Simulation summary

As measured, bulk SiO2 (quartz, P3121) has a band gap of 9.0 eV (approximate). At the HSE06@PBE level, the (010) surface of silica (SiO₂) [Pna2₁] (t_film = 7.1 Å) shows a calculated band gap of 5.52 eV.
At the LDA level, a MgScGaO₄(11-20) slab [R3m] (t_film = 6.6 Å) shows a calculated band gap of 3.20 eV.